First-principles data

Compound  Symmetry  Case  Method  Remark  Result
Y-Zr-Zn compound YZrZn₄  F4̄3m  neutral yttrium vacancy (V_Y), 24-atom cell  DFT (r2SCAN)  -  mean radial displacement of the defect's first coordination shell (positive outward) -0.080 Å; maximum atomic displacement in the host lattice 0.326 Å
cobalt zinc oxide (CoZnO₂)  Pc  neutral antisite zinc on the cobalt sublattice (Zn_Co), 32-atom cell  DFT (PBEsol)  -  mean radial displacement of the defect's first coordination shell (positive outward) 0.025 Å; maximum atomic displacement in the host lattice 0.057 Å
Mo3 S5 Se3 V1  P3m1  neutral antisite vanadium on the molybdenum sublattice (site 2 of 3), 36-atom cell  r2SCAN+D3(BJ)  -  mean radial displacement of the defect's first coordination shell (positive outward) -0.055 Å; maximum atomic displacement in the host lattice 0.067 Å
VTa4NbC6  P3m1  neutral Nb vacancy, 48-atom cell  DFT (r2SCAN)  -  mean radial displacement of the defect's first coordination shell (positive outward) 0.039 Å; maximum atomic displacement in the host lattice 0.126 Å
potassium silver cobalt hydride (K₂AgCoH₆)  P3̄m1  neutral potassium vacancy (V_K), 30-atom cell  DFT (r2SCAN)  -  mean radial displacement of the defect's first coordination shell (positive outward) 0.140 Å; maximum atomic displacement in the host lattice 0.260 Å
S4 Se4 V1 W3  Cm  neutral tungsten vacancy (Vac_W) (site 1 of 3), 24-atom cell  r2SCAN+D3(BJ)  -  mean radial displacement of the defect's first coordination shell (positive outward) 0.030 Å; maximum atomic displacement in the host lattice 0.399 Å
hafnium zirconium nitride (Hf₂Zr₂N₃)  P1̄  neutral zirconium vacancy (V_Zr), 28-atom cell  DFT (r2SCAN)  -  mean radial displacement of the defect's first coordination shell (positive outward) 0.077 Å; maximum atomic displacement in the host lattice 0.105 Å
V-Pt-Ni compound VPt₁₄Ni  P4/mmm  neutral platinum vacancy (Vac_Pt) (site 4 of 5), 32-atom cell  DFT (r2SCAN)  -  mean radial displacement of the defect's first coordination shell (positive outward) -0.085 Å; maximum atomic displacement in the host lattice 0.100 Å
Co-Ni-Cu compound Co₆Ni₃Cu  Amm2  neutral cobalt vacancy (V_Co) (next to 7 Co, 1 Cu and 4 Ni), 30-atom cell  DFT (r2SCAN)  -  mean radial displacement of the defect's first coordination shell (positive outward) -0.025 Å; maximum atomic displacement in the host lattice 0.068 Å
lanthanum zirconium nickel boride (LaZrNi₈B₂)  P6/mmm  neutral antisite zirconium on the nickel sublattice (Zr_Ni) (6-fold site), 36-atom cell  DFT (r2SCAN)  -  mean radial displacement of the defect's first coordination shell (positive outward) 0.074 Å; maximum atomic displacement in the host lattice 0.256 Å
Fe-Co-Pd-Ni compound FeCo₂PdNi₄  P4̄m2  neutral nickel vacancy (V_Ni) (next to 4 Co, 2 Fe, 4 Ni and 2 Pd), 32-atom cell  DFT (r2SCAN)  -  mean radial displacement of the defect's first coordination shell (positive outward) -0.017 Å; maximum atomic displacement in the host lattice 0.072 Å
Pd4AuIn3  P4/mmm  neutral Au-on-Pd antisite, 32-atom cell  DFT (r2SCAN)  doubtful: the result may have an error that comes from the set-up or the analysis  mean radial displacement of the defect's first coordination shell (positive outward) 0.028 Å
Al3 As1 In1 P3  Pmm2  neutral phosphorus vacancy (V_P) (site 3 of 3), 64-atom cell  DFT (r2SCAN)  -  mean radial displacement of the defect's first coordination shell (positive outward) -0.150 Å; maximum atomic displacement in the host lattice 0.190 Å
copper gallium bromide (CuGaBr₄)  I4̄  neutral bromine vacancy (V_Br), 30-atom cell  hybrid DFT (HSE06)  -  mean radial displacement of the defect's first coordination shell (positive outward) 0.317 Å; maximum atomic displacement in the host lattice 0.773 Å
C4 Nb1 Si2 Ti1  P3m1  neutral carbon vacancy (V_C) (next to 1 Si and 3 Ti), 32-atom cell  DFT (r2SCAN)  -  mean radial displacement of the defect's first coordination shell (positive outward) 0.115 Å; maximum atomic displacement in the host lattice 0.544 Å
Au-Ag compound AuAg₂  I4/mmm  neutral gold vacancy (V_Au), 27-atom cell  DFT (r2SCAN)  -  mean radial displacement of the defect's first coordination shell (positive outward) -0.046 Å; maximum atomic displacement in the host lattice 0.048 Å
TlSe-type InGaSe2  I4/mcm  neutral Ga vacancy, 32-atom cell  DFT (r2SCAN)  -  mean radial displacement of the defect's first coordination shell (positive outward) 0.123 Å; maximum atomic displacement in the host lattice 0.195 Å
Pd4 S3 Te5  P3m1  neutral tellurium vacancy (V_Te) (site 2 of 5), 36-atom cell  r2SCAN+rVV10  -  mean radial displacement of the defect's first coordination shell (positive outward) -0.203 Å; maximum atomic displacement in the host lattice 0.319 Å
Ge1 Hf3 N2  P6₃/mmc  neutral hafnium vacancy (V_Hf) (6-fold site), 48-atom cell  DFT (r2SCAN)  -  mean radial displacement of the defect's first coordination shell (positive outward) 0.112 Å; maximum atomic displacement in the host lattice 0.112 Å
Y-Sc-Ga compound Y₂ScGa₆  P3̄1m  neutral antisite gallium on the scandium sublattice (Ga_Sc), 54-atom cell  DFT (PBEsol)  -  mean radial displacement of the defect's first coordination shell (positive outward) -0.055 Å; maximum atomic displacement in the host lattice 0.303 Å
Pt-Ag-Cu-Al compound PtAgCuAl₃  Pmm2  neutral antisite platinum on the silver sublattice (Pt_Ag), 24-atom cell  DFT (r2SCAN)  -  mean radial displacement of the defect's first coordination shell (positive outward) -0.049 Å; maximum atomic displacement in the host lattice 0.085 Å
Bi2 Ge1 La6 Te3  C2/m  neutral antisite germanium on the tellurium sublattice (Ge_Te) (site 2 of 2), 36-atom cell  DFT (r2SCAN)  -  mean radial displacement of the defect's first coordination shell (positive outward) -0.163 Å; maximum atomic displacement in the host lattice 0.215 Å
Rb5AuO2Po  P4/mmm  neutral O vacancy, 36-atom cell  hybrid DFT (HSE06)  doubtful: a label or description may not fit the structure that was computed  mean radial displacement of the defect's first coordination shell (positive outward) -0.122 Å
tantalum tungsten molybdenum nitride (TaW₃Mo₂N₆)  Cm  neutral molybdenum vacancy (V_Mo) (site 1 of 2), 36-atom cell  DFT (r2SCAN)  -  mean radial displacement of the defect's first coordination shell (positive outward) 0.043 Å; maximum atomic displacement in the host lattice 0.122 Å